DFT results

AgAl2Cu2 (Cm, #8) by DFT (PBEsol) => formation enthalpy -0.13 eV/atom